First-principles data

compound & space group & case & method & remark & result \\
\hline
hydroxylated (101) face of α-cristobalite (SiO$_2$) bearing 4.9 Q³ silanols per nm² & - & etch step (*O)3HfF + HF(g) + H2O(g) → (*O)2HfF2···*OH + H2O(g) (HF adding across the Hf-O back bond, with H2O as the proton's relay; Hf in place of the reacting Si atom), simulation cell of 1.63 nm² & RPBE//r2SCAN+rVV10 & r2SCAN+rVV10 missed its lab check on barriers; a better way to the gas may need less; no saddle was found & overall activation barrier including desorption (largest uphill energy difference from any state to a later one) 0.50 eV \\
c-Si (Fd-3m) at a substitutional Te doping level of 9.2×10²⁰ cm⁻³ (atomic fraction 1.85%) & - & periodic dopants in the neutral charge state, lattice vectors of the r2SCAN-relaxed undoped host, spin-orbit effects omitted & HSE06 on r2SCAN geometries & this method missed its lab check & m*$_{opt}$ (undoped host, rigid bands, same electron concentration) 0.359 m_e; ħω_p (unscreened, undoped host in the RBA, equal electron density) 2.65 eV \\
gaseous PtMe(cod) & - & name: (1,5-cyclooctadiene)(methyl)platinum & ωB97M-V//ωB97X-D3(BJ) & - & Pt 5d contribution to the orbital occupied by the extra electron in the rearranged anion 47 %; Pt 6s contribution to the orbital occupied by the extra electron in the rearranged anion 36 %; C 2p contribution to the orbital occupied by the extra electron in the rearranged anion 15 %; r.m.s. radius of the captured electron's orbital in the anion after structural rearrangement 1.7 Å \\
Y3Ge5 & Fdd2 & r2SCAN structure, axes a < c < b & HSE06 + Boltzmann transport with a constant mean free path & the same calculation in r2SCAN missed its lab check; so anisotropic that a polycrystal's value can lie far from the mean & apparent charge-carrier density from the modulus of the mean Hall constant at 295 K 0.936 ×10²² cm⁻³; Hall mobility at 295 K divided by the mean free path in nm 2.18 cm² V⁻¹ s⁻¹ \\
one Cl atom replacing one O atom in a-InGaZnO$_4$ cooled at a rate of 270 K ps⁻¹ & - & O position, pre-defect bond distances (Å): 1.83 (Ga), 2.02 (Zn), 2.14 (In), 2.21 (In), E$_C$ − E$_F$ = 0, ref. ½Cl$_2$ and ½O$_2$ & r2SCAN & a learned potential made the glass; not checked against measurements; one site in one model; in a larger cell the conduction band may take its electrons; includes a lasting rearrangement of the glass & E^f (q = -1) 3.74 eV \\
4H-SiC & - & vacancy–oxygen defect pair ($\mathrm{V_{C}}$–$\mathrm{O_{C}}$), 4H polytype, charge 0, on the C site with 4 Si at 1.89 Å and the C site with 4 Si at 1.88 to 1.90 Å, atom: O with 3 Si at 1.84 to 1.85 Å, part of the defect & HSE06 ΔSCF on r2SCAN geometries & such values missed their lab check & O 1s binding energy minus that of oxygen substituting for carbon in charge state +2 -1.13 eV \\
amorphous mixed oxide of indium, gallium and zinc in the atomic proportions 2:2:1 & - & O atom (bonded to 2 In and 2 Ga; 3.41 Å from the defect) at interstitial H (charge -1; as a hydroxyl; nearest metals Ga at 2.5 Å, In at 2.7 Å, Ga at 3.2 Å, In at 3.2 Å and Ga at 3.5 Å) & HSE06 on r2SCAN geometries & such values missed their lab check; a learned potential made the glass; it may ionize in a larger cell; metals trap two of the electrons, and in HSE06 such forms are almost never as stable as charge +1; includes a lasting rearrangement of the glass & ¹⁷O QCC (C_Q) 2.99 MHz \\
a-GaZnO (Ga:Zn = 1:5) & - & Zn atom (neighbours O at 1.89, 1.91, 1.99 and 2.05 Å; nearest metal Zn at 2.85 Å; 6.27 Å from the defect) at an O vacancy holding one H (charge 0; as H on metal; the missing O was bonded to 1 Ga and 3 Zn; nearest metals Ga at 1.7 Å, Zn at 2.2 Å, Zn at 2.3 Å, Zn at 2.7 Å and Zn at 3.3 Å) & LAK on r2SCAN geometries & not checked against measurements; a learned potential made the glass; it may ionize in a larger cell; the isotropic part lacks core polarization; this form is never the stable one in HSE06 & isotropic ⁶⁷Zn hyperfine coupling constant 13.3 MHz; smallest-magnitude principal value of the ⁶⁷Zn hyperfine tensor 12.3 MHz; ⁶⁷Zn HFC tensor principal value of intermediate magnitude 12.7 MHz; largest-magnitude principal component of the zinc-67 hyperfine interaction 14.9 MHz \\
ZrBr⁺ formation from gas-phase ZrBr$_2$ (e⁻ + ZrBr$_2$ → ZrBr⁺ + Br + 2e⁻) & - & - & PBE0-D3(BJ)//ωB97X-D3(BJ) & not checked against measurements & thermochemical threshold E$_{th}$(0 K) 11.19 eV \\
gaseous Ir(OMe)3 & - & name: trimethoxoiridium & PBE0-D3(BJ)//ωB97X-D3(BJ) & not checked against measurements & vertical ionization potential 7.88 eV; adiabatic ionization energy (AIE) 7.62 eV; vertical first electron affinity 0.20 eV; electron affinity E(optimized neutral) − E(optimized anion) 1.12 eV; vertical photodetachment energy of the anion 1.98 eV \\
AlN (10-10) surface, otherwise clean & - & reaction H* + H* → H2(g) (recombinative desorption) at two bonded surface atoms (Al-H and N-H), A = 1.23 nm² per surface cell & transition-state theory on r2SCAN+rVV10 & this method missed its lab check on barriers & decadic logarithm of the kinetic constant for passing over the barrier, k in s⁻¹, at 1100 °C 6.8; decadic logarithm of the kinetic constant for passing over the barrier, k in s⁻¹, at 1350 °C 7.8; decadic logarithm of the kinetic constant for passing over the barrier, k in s⁻¹, at 1600 °C 8.5 \\
reaction Ir(acac)(CO)2* → Ir(CH3C(O)CC(CH3)O)(CO)2* + H* on Ir(111) precovered with 1.2 acac per nm² & - & 1.61 nm² cell, acac: acetylacetonate & harmonic transition-state theory on optB88-vdW//rev-vdW-DF2 & the same calculation in rev-vdW-DF2 missed its lab check on clean surfaces' barriers; may be too fast, as any rise to the separated fragments isn't counted & decadic logarithm of the forward rate coefficient in s⁻¹ at 200 °C 2.9; decadic logarithm of the forward rate coefficient in s⁻¹ at 300 °C 4.5; decadic logarithm of the forward rate coefficient in s⁻¹ at 400 °C 5.7; log10(reaction probability per collision from the gas) at 300 °C, site blocking by the layer ignored 0.0 \\
the reaction Nb(cyclo[CCHCHCHCH])(CO)4* → Nb(CO)4* + cyclo[CCHCHCHCH]* on Si-terminated NbSi2(10-12) & - & - & harmonic transition-state theory on optB88-vdW//rev-vdW-DF2 & the same calculation in rev-vdW-DF2 missed its lab check on barriers; the surface itself rearranges & decadic logarithm of the forward rate coefficient in s⁻¹ at 200 °C 3.8; decadic logarithm of the forward rate coefficient in s⁻¹ at 300 °C 5.9; decadic logarithm of the forward rate coefficient in s⁻¹ at 400 °C 7.4; common logarithm of the rate constant of the back reaction in s⁻¹ per site, at 300 °C and unit coverages -1.9 \\
Ru & P6$_3$/mmc & iridium on a ruthenium site at a coherent twin boundary (CTB) on (10-11) & PBEsol on r2SCAN geometries & not checked against measurements & segregation energy at the smaller site in the fault plane (negative = bound) 0.004 eV; E$_{seg}$ at the most stable site near the fault, negative for binding -0.003 eV \\
gas-phase ion-pair formation e⁻ + SiMe2(OSiMe3) → SiMe(OSiMe3)⁺ + CH3⁻ + e⁻ & - & - & r2SCAN-D4//ωB97X-D3(BJ) & not checked against measurements & thermochemical threshold E$_{th}$(0 K) 9.81 eV \\
B2 AuMg & - & - & r2SCAN & not checked against measurements & squared intraband plasma frequency in energy units, ħ²ω_p² 81.1 eV² \\
Pca2₁ Hf$_{0.5}$Zr$_{0.5}$O$_2$ with 3.12% Ca on cation sites, compensated by vacancies on 1.56% of O sites & - & film orientation (001), +3% biaxial strain, Zr$_{16}$Hf$_{15}$CaO$_{63}$ simulation cell, one quasi-random structure & r2SCAN+rVV10 & - & average AIM (Bader) charge of Ca 1.59 e; average AIM (Bader) charge of Hf 2.73 e; average AIM (Bader) charge of Zr 2.69 e; average AIM (Bader) charge of O -1.36 e \\
gaseous GaMe2(OMe) & - & name: methoxodimethylgallium & r2SCAN-D4//ωB97X-D3(BJ) & not checked against measurements; the ion is at best metastable & electron affinity E(optimized neutral) − E(optimized anion) 0.12 eV; vertical photodetachment energy of the anion 0.99 eV \\
HF-promoted aqueous-phase hydrolysis of the Si-O linkage in the Si(OH)$_2$F-OSiH$_3$ cluster representing SiO$_2$ & - & explicit solvation by 3 further H2O, 1 mol dm⁻³ etchant, by an associative mechanism & DLPNO-CCSD(T)/CBS//B3LYP-D4 plus ωB97M-V/SMD solvation & this method missed its lab check; in ωB97M-V/SMD it lies below a neighboring minimum, so is no barrier from that side & Gibbs energy ΔG of transition state 2 (transfer of hydrogen) relative to the infinitely separated reactants at 25 °C 67.8 kJ mol⁻¹ \\
H_i in a-Ga-Zn-O (Ga:Zn = 1:1) & - & N = 162 atoms, sample 5 & HSE06 (relaxed in HSE06) + transition-state theory with r2SCAN prefactors & a learned potential made the glass; the activation energy is too high, to judge by measurements & log10 D (cm²/s) at 100 °C, E$_F$ at the CBM, with trapping in charge state -1 -15.4; log10 D (cm²/s) at 200 °C, E$_F$ at the CBM, with trapping in charge state -1 -12.6; log10 D (cm²/s) at 300 °C, E$_F$ at the CBM, with trapping in charge state -1 -10.7; log10 D (cm²/s) at 400 °C, E$_F$ at the CBM, with trapping in charge state -1 -9.4 \\
AlH(CH$_3$)F_ads → AlH(CH$_3$)_ads + F_ads on aluminum-terminated Al$_3$Ta(110) & - & - & rev-vdW-DF2 & this method missed its lab check; the top lies below the separated reactants or products & E$_a$ from the adsorbed reactant 0.59 eV; saddle-point energy with respect to the gaseous reactant -1.43 eV \\
gas-phase dissociative electron attachment e⁻ + PhCN → C7H4N⁻ (SMILES N#Cc1[c]cccc1) + H & - & parent molecule: benzonitrile & ωB97M-V//ωB97X-D3(BJ) & not checked against measurements & thermochemical threshold E$_{th}$(0 K) 2.90 eV \\
α-Al$_2$O$_3$(0001) surface without adsorbates & - & band of the rock of CH3 bonded to N (mixed with the antisymmetric deformation of CH3 bonded to N; the highest in wavenumber of 3 such; one mode per cell) at the reacting site after the step SiMe3(NMe2) → SiMe3* + NMe2*, in-plane cell area of 1.4 nm² & PBEsol & not checked against measurements; the product may have lower forms & out-of-plane IR intensity per cell 28 km/mol \\
amorphous mixed oxide of indium, gallium and zinc in the atomic proportions 1:4:1 & - & O atom (neighbours Ga at 1.87 Å (which has 4 O), Ga at 2.04 Å (6 O), In at 2.08 Å (5 O)), pristine, quenched model 2 & r2SCAN & not checked against measurements; a learned potential made the glass & initial-state O 1s core-level binding energy shift relative to the O average in the defect-free film -0.02 eV \\